Simulation summary

compound, symmetry, functional, volume per atom [A^3/atom]
ordered Cs0.5K0.5YCdN2, #121, PW91, 24.1